DFT results

compound, space group, case, method, remark, result
RhPtCu2, "R3m, #160", "(11-20) surface plane, 8.0 Å film", DFT-r2SCAN, doubtful, DOS near EF (about ±0.2 eV) 1.185 states/eV per atom
In4AlAs2Sb3, "Imm2, #44", "(1 0 0) surface plane, 4.4 Å film", DFT-r2SCAN, -, EA 3.75 eV
ScRh4Ga3, "R-3m, #166", "neutral scandium vacancy, 32-atom cell", r²SCAN+SOC, -, DOS near EF (about ±0.4 eV) 0.214 states/eV per atom
orthorhombic perovskite potassium niobate, -, "germanium atom occupying a niobium lattice site, 1 in 8", LC-ωPBE, -, largest local magnetic moment (spin contribution) 0.325 Bohr magnetons